Compound & Space group & Method & Result \\
\hline
Ca2(OH)2BrCl & P3m1 & r2SCAN + SOC & valence spin splitting 0.00 meV; conduction spin splitting 0.00 meV \\
BaN$_{4}$Ni$_{2}$ & Cmmm, no. 65 & DFT-r2SCAN & shear modulus 40.2 GPa; Young's modulus 105 GPa; Poisson ratio 0.30; density 4.95 g/cm³; hydrostatic bulk modulus 62.8 GPa; universal anisotropy index 12 \\
AcBBaS$_{4}$ & P2$_{1}$/m, no. 11 & DFT-HSE06 & calculated least direct gap 3.55 eV; calculated band gap with spin-orbit coupling 3.41 eV; calculated least direct gap with spin-orbit coupling 3.53 eV \\
MoNbRhTa & P4mm, no. 99 & DFT-r2SCAN & states at the Fermi level per eV per atom of its element (Ta 5d) 0.63; states at the Fermi level per eV per atom of its element (Nb 4d) 0.89; states at the Fermi level per eV per atom of its element (Mo 4d) 0.30; states at the Fermi level per eV per atom of its element (Rh 4d) 0.72 \\
Fe$_{4}$V$_{3}$WZr$_{4}$ & Amm2, no. 38 & DFT-r2SCAN & formation energy -0.1 eV/atom \\
Cl$_{2}$CoCu$_{3}$F$_{6}$ & C2/m, no. 12 & r2SCAN+U & nearest neighbours (Cu–F) 1.93 Å; nearest neighbours (Co–F) 2.06 Å; nearest neighbours (Cu–Cl) 2.23 Å \\
Ag$_{2}$Au$_{8}$Y & C2/m, no. 12 & DFT-r2SCAN & volume 18 Å³/atom \\
Ni$_{2}$Te$_{3}$ & R$\bar{3}$c, no. 167 & DFT-r2SCAN & states at the Fermi level per eV per atom of its element (Ni 3d) 0.58; states at the Fermi level per eV per atom of its element (Te 5s) 0.036; states at the Fermi level per eV per atom of its element (Te 5p) 0.47 \\
Al$_{3}$Ir$_{2}$NiSc$_{2}$Zr & Amm2, no. 38 & DFT-r2SCAN & resistivity times mean free path along worst axis 28.6 ×10⁻¹⁶ Ω m² \\
CaMgZn & P2$_{1}$/c, no. 14 & DFT-r2SCAN & mean Bader charge (Ca) 1.31 e; mean Bader charge (Mg) 0.82 e; mean Bader charge (Zn) -2.14 e \\
Rb2KCmF6 & P21/c & DFT-r2SCAN & mean Bader basin volume (Rb) 27.3 Å³; mean Bader basin volume (K) 19.5 Å³; mean Bader basin volume (Cm) 17.9 Å³; mean Bader basin volume (F) 18.9 Å³ \\
AlNbNi$_{6}$ & P$\bar{6}$m2, no. 187 & DFT-r2SCAN & width of hyperbolic range 0.00 eV; mean interband ε2 from 800 to 2500 nm 54 \\